{"formula": "B1 hafnium(III) nitride (001)", "case": "9.0 Å thick", "xc": "r²SCAN", "surface energy [J/m2]": 1.74}
{"formula": "H-lanthanum orthoborate (010)", "case": "7.7 Å thick", "xc": "GGA-PBE", "surface energy [J/m2]": 0.98}